First-principles data

manganese titanium vanadium oxide MnTiV$_4$O$_{12}$ [C2, no. 5]; r²SCAN+U; K/μ 1.60; longitudinal wave speed c$_L$ 5.38 km/s; speed of sound (transverse waves) 3.14 km/s; Debye-averaged speed of sound 3.49 km/s; Debye temperature 432 K; amorphous limit of the lattice thermal conductivity 1.1 W/m·K